Formula, Symmetry, Method, Remark, Result
Ba2CaSi2O6, R-3m, DFT-r2SCAN, has imaginary modes, ε_inf 3.24; refraction index 1.80; birefringence magnitude 0.006; optical reflectivity at photon energies below E_g 0.082; electronic polarizability 18.5 Å³ per formula unit; highest polar LO phonon frequency 989 cm-1
AsPO4, P21/m, DFT-HSE06, -, ε_inf 3.24; refraction index 1.80; birefringence magnitude 0.248; optical reflectivity at photon energies below E_g 0.082; electronic polarizability 7.71 Å³ per formula unit
Y2VO5, C2/c, r²SCAN+U and HSE06, -, ε_inf 3.79; ionic contribution to the dielectric constant 11.3; refraction index 1.95; birefringence magnitude 0.077; optical reflectivity at photon energies below E_g 0.103; electronic polarizability 12.9 Å³ per formula unit
FeSc2TiO6, P1, DFT-HSE06, -, ε_inf 4.65; refraction index 2.16; birefringence magnitude 0.053; optical reflectivity at photon energies below E_g 0.134; electronic polarizability 14.6 Å³ per formula unit
AgAlSeS, I212121, DFT-HSE06, -, ε_inf 5.43; refraction index 2.33; birefringence magnitude 0.069; optical reflectivity at photon energies below E_g 0.160; electronic polarizability 13.0 Å³ per formula unit
MgZnTeSe, R3m, DFT-HSE06, -, ε_inf 5.65; refraction index 2.38; birefringence magnitude 0.066; optical reflectivity at photon energies below E_g 0.166; electronic polarizability 15.8 Å³ per formula unit
Na3LiWO5, P-1, DFT-r2SCAN, -, ε_inf 3.21; ionic contribution to the dielectric constant 7.41; refraction index 1.79; birefringence magnitude 0.085; optical reflectivity at photon energies below E_g 0.080; electronic polarizability 11.5 Å³ per formula unit
omeiite (OsAs2), -, DFT-HSE06, -, ε_inf 15.6; refraction index 3.94; birefringence magnitude 0.450; optical reflectivity at photon energies below E_g 0.355; electronic polarizability 10.1 Å³ per formula unit
ZnTiN2, P3m1, DFT-r2SCAN, -, ε_inf 10.7; ionic contribution to the dielectric constant 190; refraction index 3.28; birefringence magnitude 0.494; optical reflectivity at photon energies below E_g 0.283; electronic polarizability 7.72 Å³ per formula unit
MnVF5·2H2O, Imma, r²SCAN+U and HSE06, -, ε_inf 2.21; ionic contribution to the dielectric constant 4.16; refraction index 1.49; birefringence magnitude 0.010; optical reflectivity at photon energies below E_g 0.038; electronic polarizability 9.42 Å³ per formula unit
LaNbVO6, C2, r²SCAN+U and HSE06, has imaginary modes, ε_inf 4.53; refraction index 2.13; birefringence magnitude 0.279; optical reflectivity at photon energies below E_g 0.130; electronic polarizability 15.5 Å³ per formula unit; highest polar LO phonon frequency 792 cm-1
BaGaF5, P212121, DFT-HSE06, -, ε_inf 2.27; refraction index 1.51; birefringence magnitude 0.019; optical reflectivity at photon energies below E_g 0.041; electronic polarizability 6.91 Å³ per formula unit
CaMg2As2, P-3m1, DFT-r2SCAN, -, ε_inf 7.67; ionic contribution to the dielectric constant 6.33; refraction index 2.77; birefringence magnitude 0.062; optical reflectivity at photon energies below E_g 0.220; electronic polarizability 19.2 Å³ per formula unit
AgCuInGaTe4, I-4, r²SCAN and r²SCAN+rVV10, -, ε_inf 10.9; ionic contribution to the dielectric constant 2.15; refraction index 3.30; birefringence magnitude 0.013; optical reflectivity at photon energies below E_g 0.286; electronic polarizability 43.9 Å³ per formula unit
lucabindiite (KAs4O6Cl), -, r²SCAN and r²SCAN+rVV10, -, ε_inf 3.53; ionic contribution to the dielectric constant 8.13; refraction index 1.88; birefringence magnitude 0.297; optical reflectivity at photon energies below E_g 0.093; electronic polarizability 22.7 Å³ per formula unit
K3TcO2(CN)4, P-1, DFT-r2SCAN, -, ε_inf 2.48; ionic contribution to the dielectric constant 2.70; refraction index 1.57; birefringence magnitude 0.093; optical reflectivity at photon energies below E_g 0.050; electronic polarizability 21.1 Å³ per formula unit
La3AsS6, Cmc21, r²SCAN and r²SCAN+rVV10, -, ε_inf 6.13; ionic contribution to the dielectric constant 7.28; refraction index 2.48; birefringence magnitude 0.039; optical reflectivity at photon energies below E_g 0.180; electronic polarizability 40.7 Å³ per formula unit
Ba3SrP2N6, P-3m1, DFT-r2SCAN, has imaginary modes, ε_inf 4.43; refraction index 2.10; birefringence magnitude 0.241; optical reflectivity at photon energies below E_g 0.127; electronic polarizability 29.6 Å³ per formula unit; highest polar LO phonon frequency 1147 cm-1
Al6Ge5, R-3c, DFT-r2SCAN, -, ε_inf 27.4; ionic contribution to the dielectric constant 9.79; refraction index 5.23; birefringence magnitude 0.359; optical reflectivity at photon energies below E_g 0.461; electronic polarizability 47.4 Å³ per formula unit
CaNb3O8, Cm, DFT-HSE06, -, ε_inf 7.59; refraction index 2.76; birefringence magnitude 0.574; optical reflectivity at photon energies below E_g 0.219; electronic polarizability 28.3 Å³ per formula unit
DyCuW2O8, P-1, DFT-HSE06, -, ε_inf 4.39; refraction index 2.10; birefringence magnitude 0.198; optical reflectivity at photon energies below E_g 0.125; electronic polarizability 19.5 Å³ per formula unit
BiScSe3, R3m, r²SCAN and r²SCAN+rVV10, -, ε_inf 10.5; ionic contribution to the dielectric constant 18.2; refraction index 3.24; birefringence magnitude 0.562; optical reflectivity at photon energies below E_g 0.279; electronic polarizability 24.0 Å³ per formula unit
thiospinel MgCr2S4, -, DFT-HSE06, -, ε_inf 6.59; refraction index 2.57; birefringence magnitude 0.000; optical reflectivity at photon energies below E_g 0.193; electronic polarizability 20.5 Å³ per formula unit
Ba3WO6, C2/m, DFT-HSE06, -, ε_inf 3.97; refraction index 1.99; birefringence magnitude 0.009; optical reflectivity at photon energies below E_g 0.110; electronic polarizability 20.1 Å³ per formula unit